At the SCAN+rVV10 level, ordered Ba4AuPTe0.5Se0.5S in Pm (remark: doubtful: it includes the strain energy of another functional's geometry) shows an alloy formation enthalpy from the Pm parent compounds Ba4AuPSeS and Ba4AuPTeS of -10.60 meV per atom.